First-principles data

r2SCAN+D3(BJ)+SOC run on TaMoN (No. 129), Cl on the N site (Cl_{N}), 1 in 8 finished: density of states within about 0.4 eV of the Fermi level = 0.308 states/eV per atom
r2SCAN run on PdAu9Ag2 (No. 123), neutral Ag monovacancy (V_{Ag}), 24-atom cell finished: density of states within about 0.4 eV of the Fermi level = 0.297 states/eV per atom
AM05 run on CoSn2 (No. 140), Ta on the Co site (Ta_{Co}), 1 in 8 finished: density of states within about 0.4 eV of the Fermi level = 0.585 states/eV per atom
r2SCAN run on Ti5In3 (No. 193), Al on the In site (Al_{In}), 1 in 12 finished: density of states within about 0.4 eV of the Fermi level = 1.084 states/eV per atom